Calculated properties

At the r2SCAN-D4/SMD//B3LYP-D4 with no outer waters level, the aqueous conversion of [In(C2H8N2)(H2O)4]³⁺ (octahedral, singlet, ligand bound by 2 amine N) to [In(C2H9N2)(OH)(H2O)4]³⁺ (octahedral, singlet, ligand bound by 1 amine N, protonated at amine N) (balanced by liquid water; ligand, in any protonation state: ethylenediamine) (remark: not checked against measurements) shows a change in standard Gibbs free energy at 25 °C of 7.3 kJ/mol.

According to ωB97M-V/SMD//B3LYP-D4 with no outer waters, the aqueous conversion of [Ta(C2O4)(OH)4]⁻ (distorted octahedral, singlet, ligand bound by 2 carboxyl O) to [Ta(C2O4)(OH)4(H2O)]⁻ (pentagonal bipyramidal, singlet, ligand bound by 2 carboxyl O) (balanced by liquid water; ligand, in any protonation state: oxalate) (remark: not checked against measurements) has a change in standard Gibbs free energy at 25 °C of 25.8 kJ/mol.

At the PBE0-D3(BJ)/SMD//B3LYP-D4 with no outer waters level, the aqueous conversion of [ZnCl(OH)(H2O)2] (distorted tetrahedral, singlet) to [ZnCl(OH)(H2O)] (trigonal planar, singlet) (balanced with H2O(l)) (remark: not checked against measurements) shows a change in standard Gibbs free energy at 25 °C of 21.6 kJ/mol.

According to LC-ωPBE-D3(BJ)/SMD//B3LYP-D4 with no outer waters, the aqueous conversion of [Cu(HSO4)(H2O)3] (distorted seesaw, singlet, ligand bound by 1 sulfuryl O, protonated at sulfuryl O) to [Cu(HSO4)(H2O)] (linear, singlet, ligand bound by 1 sulfuryl O, protonated at sulfuryl O) (balanced by liquid water; ligand, in any protonation state: sulfate) (remark: not checked against measurements) has a change in standard Gibbs free energy at 25 °C of -1.8 kJ/mol.

At the ωB97M-V/SMD//B3LYP-D4 with no outer waters level, the aqueous conversion of [Pd(C6H4N3)(H2O)3]⁺ (square planar, singlet, ligand bound by 1 ring N) to [Pd(C6H5N3)(OH)(H2O)2]⁺ (square planar, singlet, ligand bound by 1 ring N, protonated at ring N) (balanced by liquid water; ligand, in any protonation state: benzotriazole) (remark: not checked against measurements) shows a change in standard Gibbs free energy at 25 °C of -4.3 kJ/mol.

At the LC-ωPBE-D3(BJ)/SMD//B3LYP-D4 with no outer waters level, the aqueous conversion of [CeCl2(H2O)6]²⁺ (square antiprismatic, singlet) to [CeCl2(H2O)5]²⁺ (pentagonal bipyramidal, singlet) (balanced with H2O(l)) (remark: not checked against measurements) shows a change in standard Gibbs free energy at 25 °C of 8.4 kJ/mol.

At the LC-ωPBE-D3(BJ)/SMD//B3LYP-D4 with no outer waters level, the aqueous conversion of [Y(HO2)2(H2O)5]⁺ (distorted tricapped trigonal prismatic, singlet, ligand bound by 2 O and 2 OH, protonated at coordinated O ×2) to [Y(HO2)2(H2O)4]⁺ (dodecahedral, singlet, ligand bound by 2 O and 2 OH, protonated at coordinated O ×2) (balanced by liquid water; ligand, in any protonation state: peroxide) (remark: not checked against measurements) shows a change in standard Gibbs free energy at 25 °C of -18.3 kJ/mol.

According to LC-ωPBE-D3(BJ)/SMD//B3LYP-D4 with no outer waters, the aqueous conversion of [MoO2(C2H3O2)(OH)(H2O)2] (distorted octahedral, singlet, ligand bound by 1 carboxyl O) to [MoO2(C2H3O2)(OH)] (trigonal bipyramidal, singlet, ligand bound by 2 carboxyl O) (balanced by liquid water; ligand, in any protonation state: acetate) (remark: not checked against measurements) has a change in standard Gibbs free energy at 25 °C of -7.8 kJ/mol.